When initially bare β-Si3N4(10-10), after replacing 3.0 N per nm² by 3 F each (1.32 nm² cell) is calculated with r2SCAN+rVV10 (remark: a rebuilt layer, which a real surface needn't reach), the mean Bader charge before the modification (surface Si bonded to 1 F of the added atoms) is 3.15 e, the mean Bader charge after the modification (surface Si bonded to 1 F of the added atoms) is 3.25 e, the mean length of the intact back bonds to N before the modification (surface Si bonded to 1 F of the added atoms) is 1.736 Å and the mean length of the intact back bonds to N after the modification (surface Si bonded to 1 F of the added atoms) is 1.721 Å.